Computed values

Task: estimate the rev-vdW-DF2 result for the reaction Rh(acac)(cod)* → Rh(CH3C(O)CHC(CH2)O)(cod)* + H* on Rh(111) precovered with 0.6 acac per nm² (1.57 nm² cell, acac: acetylacetonate, cod: 1,5-cyclooctadiene).
Answer: d(C–H) at the transition state for the bond being cleaved 1.40 angstrom, ν_imag of the transition state (magnitude, slab frozen) 716 cm-1, q_Bader(ads) at the TS -0.29 e and ZPE correction to the forward barrier -0.15 eV

Q: What does rev-vdW-DF2 give for the surface reaction CCCHCHCCHO* + O* ⟶ CCCHCHCCO* + OH* on the Mo(111) slab?
A: The d(C–H) at the transition state for the bond being cleaved is 1.53 angstrom, the forming H-O bond distance at the TS is 1.34 angstrom, the ν_imag of the transition state (magnitude, slab frozen) is 1582 cm-1, the q_Bader(ads) at the TS is -3.91 e and the ZPE correction to the forward barrier is -0.17 eV.

Q: What does rev-vdW-DF2 give for CH2CH2OH* → CH2CHOH* + H* on Ni(111)?
A: The d(C–H) at the transition state for the bond being cleaved is 1.42 angstrom, the ν_imag of the transition state (magnitude, slab frozen) is 824 cm-1, the q_Bader(ads) at the TS is -0.29 e and the ZPE correction to the forward barrier is -0.20 eV.

Q: What does rev-vdW-DF2 give for the reaction CH2C(CH)CH2* → CH2C(C)CH2* + H* on N-terminated ε-TaN(10-11)?
A: The d(C–H) at the transition state for the bond being cleaved is 1.63 angstrom, the ν_imag of the transition state (magnitude, slab frozen) is 816 cm-1, the q_Bader(ads) at the TS is -1.62 e and the ZPE correction to the forward barrier is -0.13 eV.

Q: What does rev-vdW-DF2 give for the step c-[CH2CH2CH2CHCH2CH2CHCH](ad) → cod(ad) + H(ad) on the (0001) facet of Ru (cod: 1,5-cyclooctadiene)?
A: The d(C–H) at the transition state for the bond being cleaved is 1.57 angstrom, the ν_imag of the transition state (magnitude, slab frozen) is 915 cm-1, the q_Bader(ads) at the TS is -0.59 e and the ZPE correction to the forward barrier is -0.15 eV.

Q: What does rev-vdW-DF2 give for the reaction Ni(dmap)* → Ni(CH3N(CH2)CH2CH(CH3)O)* + H* on Ni-terminated δ-Ni2Si(100) (axes b < a < c) (dmap: 1-dimethylamino-2-propoxide) (remark: the barrier may be too low, as DFT didn't follow the whole path)?
A: The d(C–H) at the transition state for the bond being cleaved is 1.51 angstrom, the ν_imag of the transition state (magnitude, slab frozen) is 786 cm-1, the q_Bader(ads) at the TS is -0.53 e and the ZPE correction to the forward barrier is -0.18 eV.

Task: estimate the rev-vdW-DF2 result for CH3CH* → CH2CH* + H* on Cu(111).
Answer: d(C–H) at the transition state for the bond being cleaved 1.59 angstrom, ν_imag of the transition state (magnitude, slab frozen) 1015 cm-1, q_Bader(ads) at the TS -0.49 e and ZPE correction to the forward barrier -0.15 eV

Task: estimate the rev-vdW-DF2 result for the reaction CCHCH2CHCCH2CH2CHO* → CCHCH2CHCCH2CH2CO* + H* on Ir(111).
Answer: d(C–H) at the transition state for the bond being cleaved 1.45 angstrom, ν_imag of the transition state (magnitude, slab frozen) 582 cm-1, q_Bader(ads) at the TS -0.87 e and ZPE correction to the forward barrier -0.13 eV

Q: What does rev-vdW-DF2 give for CHCHCHC* dissociation to CCHCHC* and H* on C54-phase TiSi2(131) with mixed Si/Ti termination (indexed with a < b < c)?
A: The d(C–H) at the transition state for the bond being cleaved is 1.61 angstrom, the ν_imag of the transition state (magnitude, slab frozen) is 1037 cm-1, the q_Bader(ads) at the TS is -2.95 e and the ZPE correction to the forward barrier is -0.15 eV.

Task: estimate the rev-vdW-DF2 result for the CHNH2_ads → CNH2_ads + H_ads step on the Ru/Si-terminated surface of CsCl-type RuSi(110).
Answer: d(C–H) at the transition state for the bond being cleaved 1.53 angstrom, ν_imag of the transition state (magnitude, slab frozen) 743 cm-1, q_Bader(ads) at the TS -0.82 e and ZPE correction to the forward barrier -0.12 eV

Task: estimate the rev-vdW-DF2 result for the reaction Ni(iPr-amd)2* → Ni(CH3CH(CH2)NC(CH3)NCH(CH3)CH3)(iPr-amd)* + H* on Al/Ni-terminated NiAl(110) precovered with 8.5 H per nm² (1.64 nm² cell, iPr-amd: N,N'-diisopropylacetamidinate).
Answer: d(C–H) at the transition state for the bond being cleaved 1.59 angstrom, ν_imag of the transition state (magnitude, slab frozen) 1127 cm-1, q_Bader(ads) at the TS -0.70 e and ZPE correction to the forward barrier -0.21 eV

Task: estimate the rev-vdW-DF2 result for the reaction CH3CH2CH* → CH3CH2C* + H* on Si-terminated ZrSi2(021) (axes c < a < b).
Answer: d(C–H) at the transition state for the bond being cleaved 1.63 angstrom, ν_imag of the transition state (magnitude, slab frozen) 1073 cm-1, q_Bader(ads) at the TS -1.45 e and ZPE correction to the forward barrier -0.14 eV

Q: What does rev-vdW-DF2 give for the surface reaction cyclo[CH2CH2CH2CH2CH2CH2](ads) → cyclo[CH2CH2CH2CH2CH2CH](ads) + H(ads) on W(110)?
A: The d(C–H) at the transition state for the bond being cleaved is 1.59 angstrom, the ν_imag of the transition state (magnitude, slab frozen) is 975 cm-1, the q_Bader(ads) at the TS is -0.38 e and the ZPE correction to the forward barrier is -0.16 eV.

Task: estimate the rev-vdW-DF2 result for the reaction CH4* → CH3* + H* on Al-terminated Al3Ta(110).
Answer: d(C–H) at the transition state for the bond being cleaved 1.61 angstrom, ν_imag of the transition state (magnitude, slab frozen) 1238 cm-1, q_Bader(ads) at the TS -0.97 e and ZPE correction to the forward barrier -0.16 eV

Q: What does rev-vdW-DF2 give for *CH3NHCHCH2 → *CH3NHCCH2 + *H on the Co/Si-terminated CoSi(100) facet?
A: The d(C–H) at the transition state for the bond being cleaved is 1.53 angstrom, the ν_imag of the transition state (magnitude, slab frozen) is 714 cm-1, the q_Bader(ads) at the TS is -0.39 e and the ZPE correction to the forward barrier is -0.18 eV.

Q: What does rev-vdW-DF2 give for cleavage of hydrogen from surface-bound CH2OH, with CHOH and H both staying adsorbed, on Al3Ti(110) terminated by aluminum?
A: The d(C–H) at the transition state for the bond being cleaved is 1.72 angstrom, the ν_imag of the transition state (magnitude, slab frozen) is 726 cm-1, the q_Bader(ads) at the TS is -1.82 e and the ZPE correction to the forward barrier is -0.20 eV.

Q: What does rev-vdW-DF2 give for cleavage of hydrogen from surface-bound CH3CH, with CH3C and H both staying adsorbed, on TaSi2(10-12) terminated by silicon?
A: The d(C–H) at the transition state for the bond being cleaved is 1.58 angstrom, the ν_imag of the transition state (magnitude, slab frozen) is 1016 cm-1, the q_Bader(ads) at the TS is -1.63 e and the ZPE correction to the forward barrier is -0.14 eV.

Q: What does rev-vdW-DF2 give for the reaction CH3NH* → CH2NH* + H* on Si/Ti-terminated Ti5Si3(0001) (remark: the program warned about an electronic state)?
A: The d(C–H) at the transition state for the bond being cleaved is 1.66 angstrom, the ν_imag of the transition state (magnitude, slab frozen) is 844 cm-1, the q_Bader(ads) at the TS is -1.07 e and the ZPE correction to the forward barrier is -0.15 eV.

Task: estimate the rev-vdW-DF2 result for *CHCHCC → *CCHCC + *H on the Al/Co-terminated CoAl(110) facet.
Answer: d(C–H) at the transition state for the bond being cleaved 1.60 angstrom, ν_imag of the transition state (magnitude, slab frozen) 690 cm-1, q_Bader(ads) at the TS -1.66 e and ZPE correction to the forward barrier -0.16 eV

Q: What does rev-vdW-DF2 give for surface decomposition of CH3CH2CH3* to CH3CHCH3* + H* on the Si termination of tetragonal-phase WSi2(112)?
A: The d(C–H) at the transition state for the bond being cleaved is 1.51 angstrom, the ν_imag of the transition state (magnitude, slab frozen) is 1204 cm-1, the q_Bader(ads) at the TS is -0.39 e and the ZPE correction to the forward barrier is -0.16 eV.